We ran r2SCAN+U on MnCr2TcO6 in R3 and found that its net moment is 0.80 μB per atom.
When Rb$_2$PdSe$_2$S$_4$ in P4$_2$/m is calculated with r2SCAN+rVV10, the net moment is 0.00 μB per atom.